Simulation summary

According to r²SCAN+SOC, cubic RuPb [Pm-3m] has an average Fermi velocity of 5.260 10⁵ m/s. At the r²SCAN+D3(BJ)-ATM level, Ba2Y2Ag2S4TeSe [Amm2] (remark: doubtful: it includes the strain energy of another functional's geometry) shows a formation enthalpy of -1.82 eV per atom. At the HSE06 level, trigonal Ga2B4As3Sb3 [P3m1] (ε_biax = -1% in the (0001) plane) shows a computed band-gap energy of 0.97 eV. According to optB88-vdW, cubic NaIr2 [Fd-3m] has a D(E) averaged from about 0.2 eV below to about 0.2 eV above EF of 1.791 states/eV per atom. At the r²SCAN level, Ga7P5As2 [R3m] shows a harmonic mean of the directional hole effective masses of 0.243 mₑ. At the PBEsol level, cubic PdNiIn2 [Fm-3m] (remark: without LO-TO splitting) shows a maximum zone-center phonon frequency (no LO-TO splitting) of 160 1/cm. At the PET-MAD-S 1.6 (machine-learned potential) level, monoclinic In6Bi3Te2Se [C2/m] shows a bulk modulus K of 49 GPa. At the r²SCAN level, tetragonal MgC2 [P42/mnm] (ε_biax = +0.5% in the (001) plane) shows a strain energy of 0.444 meV atom⁻¹ and an avg. in-plane stress (+ = tension) of 1.101 GPa. At the HSE06 level, WNi3In2 [P4/mmm] shows a D(E) averaged from about 0.2 eV below to about 0.2 eV above EF of 0.445 states/eV per atom. According to r²SCAN+D3(BJ)-ATM, monoclinic TiGeO4 [C2/m] (remark: doubtful: it includes the strain energy of another functional's geometry) has a formation enthalpy of -2.55 eV per atom. According to HSE06, tetragonal YCuIn5 [P4/mmm] has a D(E) averaged from about 0.2 eV below to about 0.2 eV above EF of 0.329 states/eV per atom. According to vdW-DF-C09, rhombohedral Ca2Pd3Au [R-3m] has an average volume per atom of 18.8 A^3/atom. At the PBEsol level, hexagonal Gd2Cu2GeSn [P-6m2] shows a C13 of 56.16 GPa, a C33 of 89.37 GPa, a C44 of 58.59 GPa, a maximum spin magnetic moment on a single atom of 6.975 μ_B, a Poisson's ratio (Voigt–Reuss–Hill average) of 0.248 and a polycrystalline longitudinal elastic wave velocity vl of 4.209 km/s. At the r²SCAN level, rhombohedral ZnGa2Se2 [R-3m] shows a harmonic mean of the directional hole effective masses of 0.852 mₑ, a modulus of rigidity (Hill average) of 9.78 GPa, an aggregate Young's modulus Y (VRH) of 24.85 GPa and a Poisson's ratio (Voigt–Reuss–Hill average) of 0.271. According to HSE06, tetragonal LaOsSi3 [I4mm] (remark: without LO-TO splitting) has a maximum zone-center phonon frequency (no LO-TO splitting) of 405 1/cm. At the BEEF-vdW level, Ti2Pt [I4/mmm] shows an average volume per atom of 16.2 A^3/atom.